DFT results

MoO2Cl2 adsorbed on a full inhibitor layer of butanethiol (bound by BuSH → C4H9S* + H*; 0.7 per nm²) on dried a-SiO$_2$ with strained, exposed Si sites and 1.4 free OH/nm² (slab cell with a surface area of 1.45 nm²) was studied in transition-state theory on ωB97M-V//r²SCAN+rVV10 (remark: not checked against measurements; one patch of a glass that a learned potential made; the slab has a lower form; with estimated vibrations), where its Arrhenius activation energy of molecular desorption (400 °C) equals 0.59 eV, its log10 of the rate constant of molecular desorption in s⁻¹ (250 °C) equals 10.7, its log10 of the rate constant of molecular desorption in s⁻¹ (400 °C) equals 12.0 and its log10 of the rate constant of molecular desorption in s⁻¹ (550 °C) equals 12.8.